FeV2Ge [Ama2]
functional: r2SCAN + SOC
iron orbital moment m_orb for S ∥ c: 0.044 μ_B
Fe orbital moment for magnetization along the b axis: 0.044 μ_B